HSE06+D3(BJ) predicts that TiBr2Cl (P1) has a theoretical band gap Eg of 2.29 eV. HSEsol gives Al₅P₄Sb (R3m) (+1% biaxial strain in the (0001) plane) a theoretical band gap Eg of 0.62 eV. sX-LDA gives Gd₃ScN (Pm3̄m) a theoretical band gap Eg of 0.00 eV. HSE predicts that HfTiNbGe (P4mm) has a theoretical band gap Eg of 0.00 eV.